formula  space group  case  theory  remark  result
ordered In0.4Al0.6N  C2/m, #12  -  r²SCAN  -  shortest Al–neighbor distance in the first coordination shell 1.979 Å; longest center-to-vertex distance in the Al coordination polyhedron 2.289 Å
kyanite (Al2SiO5)  P-1, #2  biaxially strained by +1% in the (001) plane  r²SCAN  doubtful: a label or description may not fit the structure that was computed  shortest Al–neighbor distance in the first coordination shell 1.813 Å; longest center-to-vertex distance in the Al coordination polyhedron 2.002 Å; (001) out-of-plane strain -0.564 %